Computed values

With rev-vdW-DF2, we obtain for solid Y(C8H17N2)3 (C8H17N2 has SMILES CC[N-]C(C)=NC(C)(C)C) (molecular crystal, space group P21/c, 4 formula units per primitive cell, hypothetical packing copied from the Gd analogue) a d_avg(Y–N) of 2.376 Å, a shortest intermolecular d(H···H) of 2.05 Å, a shortest C···H contact between neighbouring molecules of 2.80 Å and a shortest N···H contact between neighbouring molecules of 2.83 Å.